DFT results

When the strontium vanadium oxide Sr3VO5 (Pnma, No. 62) is calculated with r2SCAN+U, the formation energy is -2.94 eV per atom.
When Sn2Se3 (tin sesquiselenide) (R-3m, No. 166) is calculated with r2SCAN+rVV10, the formation energy is -0.43 eV per atom.